Simulation summary

Within GGA-PBEsol, VTe (Cmcm) is found to have a net spin moment of 0.00 Bohr magnetons per atom.
Within GGA-PBEsol, CoAu2Al2 (I4/mmm) is found to have a net spin moment of 0.34 Bohr magnetons per atom.
RuRh4Ni5 (P3m1) (+1.5% biaxial strain in the (0001) plane) was studied in GGA-PBEsol, where its net spin moment equals 0.37 Bohr magnetons per atom.
Fe7Ga (I4/mmm) was studied in HSE, where its net spin moment equals 2.51 Bohr magnetons per atom.
RuCo5Al4 (P4/mmm) (at 5 GPa) was studied in GGA-PBEsol, where its net spin moment equals 0.18 Bohr magnetons per atom.
Tl2FeF5 (P4/mmm) was studied in B1WC, where its net spin moment equals 0.00 Bohr magnetons per atom.
Al2CoSn (P63/mmc) (on the lattice of Mg2CoSn) was studied in GGA-PBEsol, where its net spin moment equals 0.15 Bohr magnetons per atom.
Within GGA-PBEsol, Y3CoScS7 (P63) is found to have a net spin moment of 0.08 Bohr magnetons per atom.
Ni2VPO7 (Cm) (spins 120° spiral) was studied in HSE, where its net spin moment equals 0.00 Bohr magnetons per atom.
Ta3TiMn8Ga4 (Pm-3m) (on the lattice of Ta3TiMn8Al4) was studied in rMS-RPBEl (remark: doubtful), where its net spin moment equals 0.56 Bohr magnetons per atom.
Cs4CrSnBr12 (R-3m) was studied in DFT-LDA, where its net spin moment equals 0.11 Bohr magnetons per atom.
Within LDA+U, CrGe2F6 (P-1) is found to have a net spin moment of 0.44 Bohr magnetons per atom.
Within HSE, Cr3Hf2Ta3C8 (P2/m) (+3% uniaxial strain along [001]) is found to have a net spin moment of 0.46 Bohr magnetons per atom.
Fe5CoAl2 (Pbam) (on the lattice of Fe5CoGa2) was studied in GGA-PBEsol, where its net spin moment equals 1.59 Bohr magnetons per atom.
Within rMGGAC, FeCo3N (Pm-3m) (remark: doubtful) is found to have a net spin moment of 0.21 Bohr magnetons per atom.
V2Pd2GeSi (Pmc21) was studied in AM05, where its net spin moment equals 0.30 Bohr magnetons per atom.